MoC [P6_3/mmc, hexagonal], (10-10) surface plane, d_slab = 10.1 Å | PBE | average DOS within approximately ±0.2 eV of the Fermi level: 0.412 states/eV per atom
B2 NiAl [Pm-3m], (110) surface, 6.0 Å film | PBE (remark: doubtful: the k-mesh, or the interpolation on it, may be too coarse) | average DOS within approximately ±0.2 eV of the Fermi level: 0.463 states/eV per atom
CdI2-type FeCl2, two-dimensional crystal, 3-layer | PW91 | average DOS within approximately ±0.2 eV of the Fermi level: 0.762 states/eV per atom | spin polarization near EF: -100 % | max. atomic spin moment ms: 3.531 μB
ScIrSi3 [I4mm, tetragonal] | LDA | average DOS within approximately ±0.2 eV of the Fermi level: 0.327 states/eV per atom
TaNbC2 [P-6m2, hexagonal], (11-20) surface plane, d_slab = 7.3 Å | r2SCAN | average DOS within approximately ±0.2 eV of the Fermi level: 0.449 states/eV per atom
HfZrN2 [C2/m], (010) surface, 8.1 Å film | PW91 (remark: doubtful) | average DOS within approximately ±0.2 eV of the Fermi level: 0.596 states/eV per atom
Sr2Pt2Cd [Immm], (100) surface, 6.8 Å film | r2SCAN | average DOS within approximately ±0.2 eV of the Fermi level: 0.335 states/eV per atom
Ti2CN [P4/mmm, tetragonal], (1 1 0) surface plane, d_slab = 8.5 Å | PBEsol | average DOS within approximately ±0.2 eV of the Fermi level: 0.260 states/eV per atom
Al4P2S3 [P-6m2], (11-20) surface, 15.1 Å film | PBE | average DOS within approximately ±0.2 eV of the Fermi level: 0.149 states/eV per atom
W2Si3Ge [Amm2, orthorhombic] | r2SCAN+rVV10 | average DOS within approximately ±0.2 eV of the Fermi level: 0.080 states/eV per atom
Ag2In3 [P-3m1, trigonal] | AM05 | average DOS within approximately ±0.2 eV of the Fermi level: 0.392 states/eV per atom
FePTe3 [C2/m, monoclinic] | rev-vdW-DF2 (remark: doubtful: the average over energy may be far from the value at the Fermi level itself, and can even change the other way) | average DOS within approximately ±0.2 eV of the Fermi level: 0.505 states/eV per atom
MnFeNi [P3m1, trigonal], (11-20) surface plane, d_slab = 6.1 Å | PBEsol (remark: doubtful: a missing or small moment may come from starting with too little spin, or none) | average DOS within approximately ±0.2 eV of the Fermi level: 1.616 states/eV per atom
CuSnO2 [P4mm], sheet, 1 layer | LDA+U (remark: doubtful) | average DOS within approximately ±0.2 eV of the Fermi level: 0.305 states/eV per atom
trigonal Ti2C [R-3m, rhombohedral], (11-20) surface plane, d_slab = 4.6 Å | PBE | average DOS within approximately ±0.2 eV of the Fermi level: 1.225 states/eV per atom
Cr3NiSb4 [P-3m1, trigonal], (10-10) surface plane, d_slab = 10.3 Å | PBEsol | average DOS within approximately ±0.2 eV of the Fermi level: 0.613 states/eV per atom | spin polarization near EF: 7.56 % | max. atomic spin moment ms: 3.073 μB